Computed values

PBEsol gives ordered Sn0.375Ge0.625 [P-4m2] ((110) plane strained biaxially by +0.75%) a lowest optical phonon at the zone centre (negative if imaginary) of 46.86 cm⁻¹.
LDA gives Hf3SSe5 [P31m] (remark: doubtful: it includes the strain energy of another functional's geometry) an energy of formation of -1.40 eV/atom.
r2SCAN predicts that Ta5MoN6 [Imm2] has a lattice constant a of 5.782 Å, a lattice constant b of 9.000 Å, a lattice constant c of 5.198 Å, a density of 13.32 g/cm³ and a mean distance to the nearest neighbour of 2.071 Å.
PET-OMAD-S (machine-learned potential) predicts that PdKRbH2 [I4mm] has an energy of formation of -0.22 eV/atom.
r2SCAN gives Gd2Si2O7 [C2/m] (at 10 GPa) (remark: without LO-TO splitting) a top optical phonon of 1084 cm-1.
HSE06 predicts that SnZnAg2S4 [I-4] has an energy of formation of -0.49 eV/atom.
EAM (force field) predicts that Al2WTi3 [P-3m1] has a volume of 17.7 Å³/atom.
HSE06 predicts that SnPbNa2Cl6 [R3] has an energy of formation of -1.46 eV/atom.
rVV10 gives CaMgVI6 [P312] (-1% biaxial strain in the (0001) plane) a net moment of 0.33 μB/atom.
PET-MAD-S 1.6 (machine-learned potential) gives Sn5Pb4Si3 [P3m1] an elastic constant C44 of 15.30 GPa, a Poisson's ratio (Hill average) of 0.312, a longitudinal speed of sound in a polycrystal of 3.263 km/s, a transverse speed of sound in a polycrystal of 1.704 km/s and an elastic Debye temperature of 176.4 K.
PBEsol on HSE06 bands+SOC predicts that chalcopyrite AgInS2 [I-42d] has a hole mobility at 300 K (in the basal plane) of 31.68 cm²/(V s), a hole mobility at 300 K (along c) of 53.41 cm²/(V s), a hole mobility at 300 K (in the strained plane, on average) of 31.68 cm²/(V s) and a hole mobility at 300 K (normal to the strained plane) of 53.41 cm²/(V s).
HISS gives HfAl2SrO6 [R3] a volume of 10.4 Å³/atom.
PBEsol predicts that In4PAs2Sb [R3m] (remark: without LO-TO splitting) has a top optical phonon of 303 cm-1.
PET-OMAD-S (machine-learned potential) gives Au3Ge [Pm-3m] a volume of 17.3 Å³/atom.
PBEsol+SOC predicts that CuNi [R-3m] has a density of states within about 0.2 eV of the Fermi level of 1.114 states/eV per atom, a largest spin moment on one atom of 0.401 μB and a largest orbital moment on one atom, in size of 0.038 μB.
HSE06 gives Ag2K3CsAs2 [Pm] a calculated band gap of 1.55 eV.